formula  space group  system  theory  result
(001)-oriented Ba₅P₄ surface  No. 64  terminated by 2 Ba, with P beneath  r2SCAN+rVV10  outward relaxation of surface Ba atoms relative to the slab center -0.20 angstrom
Co3Al2Si  P4/mmm  (100) surface, ending in half a plane of Al2Si over 3 Co  DFT (r2SCAN)  outward relaxation of surface Al atoms relative to the slab center -0.14 angstrom; outward relaxation of surface Si atoms relative to the slab center -0.29 angstrom
(11-21)-oriented YRu₃Si₂ surface  No. 191  terminated by half a layer of Ru, with YRu₂Si₂ beneath  DFT (r2SCAN)  outward relaxation of surface Ru atoms relative to the slab center -0.47 angstrom
Sr2Bi  I4/mmm  (001) surface, ending in Sr over Bi  r2SCAN+rVV10  outward relaxation of surface Sr atoms relative to the slab center -0.09 angstrom
hafnium(IV) sulfide (HfS₂)  No. 227  (110) surface plane, terminated by half a layer of HfS₂, with HfS₂ beneath  DFT (r2SCAN)  outward relaxation of surface S atoms relative to the slab center 0.12 angstrom; outward relaxation of surface Hf atoms relative to the slab center -0.54 angstrom
BaCuScTe3  Cmcm  (011) surface, ending in Cu over 2 Te  r2SCAN+rVV10  outward relaxation of surface Cu atoms relative to the slab center -0.76 angstrom
NaInGe2O6  C2/c  (11-1) surface, ending in NaO over Ge  DFT (r2SCAN)  outward relaxation of surface Na atoms relative to the slab center -0.29 angstrom; outward relaxation of surface O atoms relative to the slab center -0.09 angstrom
YFeRh4Ga2  P4/mmm  (001) surface, ending in half a plane of YGa over 2 Rh  DFT (r2SCAN)  outward relaxation of surface Y atoms relative to the slab center -0.13 angstrom; outward relaxation of surface Ga atoms relative to the slab center -0.53 angstrom
NiAs-type AlP  P63/mmc  (10-10) surface, ending in P over 2 Al  DFT (r2SCAN)  outward relaxation of surface P atoms relative to the slab center 0.06 angstrom
(130)-oriented Pd₃Te₂ surface  No. 63  Pd-terminated, with Te beneath  DFT (r2SCAN)  outward relaxation of surface Pd atoms relative to the slab center -1.05 angstrom
(410)-oriented AlVMoO₇ surface  No. 62  O-terminated, with O and 2 O beneath  DFT (r2SCAN)  outward relaxation of surface O atoms relative to the slab center 0.77 angstrom
monoclinic NiCo2Se4  C2/m  (100) surface, ending in half a plane of Ni over 2 Se  DFT (r2SCAN)  outward relaxation of surface Ni atoms relative to the slab center -0.41 angstrom
lithium calcium germanate (Li₂CaGeO₄)  No. 121  (001) surface plane, terminated by half a layer of Li, with 2 O beneath  DFT (r2SCAN)  outward relaxation of surface Li atoms relative to the slab center 0.05 angstrom
(001)-oriented Y₂Ru₂Si₂C surface  No. 12  terminated by half a layer of C, with Y beneath  DFT (r2SCAN)  outward relaxation of surface C atoms relative to the slab center -0.26 angstrom
potassium ozonide (KO₃)  No. 140  (211) surface plane, O-terminated, with 2 K beneath  DFT (r2SCAN)  outward relaxation of surface O atoms relative to the slab center 0.08 angstrom
(110)-oriented L21 Pd₂HfAl surface  -  Pd₂HfAl-terminated, with Pd₂HfAl beneath  DFT (r2SCAN)  outward relaxation of surface Pd atoms relative to the slab center -0.10 angstrom; outward relaxation of surface Hf atoms relative to the slab center 0.08 angstrom; outward relaxation of surface Al atoms relative to the slab center -0.06 angstrom
(131)-oriented YSc₂In₃Te₆ surface  No. 12  terminated by 2 Te, with YSc₂In₃Te₂ beneath  r2SCAN+rVV10  outward relaxation of surface Te atoms relative to the slab center 0.07 angstrom
C5H16Cl2MgO9P2  P-1  (1-10) surface, ending in H (out of H2O3) over 2 H (out of H3Cl), H (out of HO), C (out of CHP2O), H (out of H2O), C (out of CH), 2 H (out of H2O2), C (out of CH), H (out of 3 H), CO, 2 H (out of 3 H), H (out of CH), 2 O (out of H2O2), H (out of CH), HO (out of H2O), HP2O (out of CHP2O), HOCl (out of H4OCl), HO3 (out of H2O3) and CCl  r2SCAN+rVV10  outward relaxation of surface H atoms relative to the slab center 0.04 angstrom
(100)-oriented Cu₃PSe₂S₂ surface  No. 31  terminated by half a layer of Cu, with S beneath  DFT (r2SCAN)  outward relaxation of surface Cu atoms relative to the slab center -1.98 angstrom
(101)-oriented Ca₃Ga₄ surface  No. 71  terminated by half a layer of Ca, with Ca and Ga beneath  DFT (r2SCAN)  outward relaxation of surface Ca atoms relative to the slab center -0.40 angstrom
Al2SiTe  I-42d  (001) surface, ending in half a plane of Al over SiTe  r2SCAN+rVV10  outward relaxation of surface Al atoms relative to the slab center -1.53 angstrom
(100)-oriented Gd₂HfO₅ surface  No. 63  Gd₂HfO₅-terminated, with Gd₂HfO₅ beneath  DFT (r2SCAN)  outward relaxation of surface Gd atoms relative to the slab center 0.01 angstrom; outward relaxation of surface Hf atoms relative to the slab center -0.25 angstrom
BaMn2P2  I4/mmm  (101) surface, ending in half a plane of Ba over Mn  DFT (r2SCAN)  outward relaxation of surface Ba atoms relative to the slab center -0.41 angstrom
(110)-oriented Ca₅Pd₂ surface  No. 15  Ca-terminated, with Pd beneath  DFT (r2SCAN)  outward relaxation of surface Ca atoms relative to the slab center -0.46 angstrom
BaGaGe  P63/mmc  (0001) surface, ending in half a plane of Ba over Ge  DFT (r2SCAN)  outward relaxation of surface Ba atoms relative to the slab center -0.27 angstrom
(001)-oriented CaPt₂Al₂ surface  No. 139  terminated by half a layer of Ca, with Pt beneath  DFT (r2SCAN)  outward relaxation of surface Ca atoms relative to the slab center -0.26 angstrom
(100)-oriented BaZn₁₃ surface  No. 226  terminated by half a layer of Ba, with 2 Zn beneath  DFT (r2SCAN)  outward relaxation of surface Ba atoms relative to the slab center 0.02 angstrom
(011)-oriented La₄C₂Br₅ surface  No. 71  terminated by half a layer of Br, with Br and La beneath  r2SCAN+rVV10  outward relaxation of surface Br atoms relative to the slab center -0.09 angstrom
(100)-oriented Y₆Co₂Ga surface  No. 71  Y-terminated, with Y and Y₂Co₂Ga beneath  DFT (r2SCAN)  outward relaxation of surface Y atoms relative to the slab center -0.40 angstrom
(100)-oriented alpha-argentic fluoride surface  No. 61  terminated by half a layer of Ag, with F beneath  DFT (r2SCAN)  outward relaxation of surface Ag atoms relative to the slab center -0.92 angstrom
(100)-oriented CuAuSe₄ surface  No. 11  Cu-terminated, with Se beneath  DFT (r2SCAN)  outward relaxation of surface Cu atoms relative to the slab center -0.68 angstrom
(110)-oriented Ca₂ZnCrN₄ surface  No. 31  Zn-terminated, with N beneath  DFT (r2SCAN)  outward relaxation of surface Zn atoms relative to the slab center -0.43 angstrom